Calculated properties

RPA@r2SCAN gives WSe3O12 [C2] an energy of mixing from SeO3 and WO3 in the P6322 structure of -20.33 meV/atom.